Simulation summary

r2SCAN run on germanium monoselenide (R3m) finished: convex hull distance ΔE_hull = 68 meV atom⁻¹, E_coh = 3.37 eV/atom, D_calc = 5.28 g/cm3; vs measured: GeSe (Pnma): cohesive energy = 642 kJ/mol, or 3.33 eV per atom (heats of formation), density = 5.6 g/cm³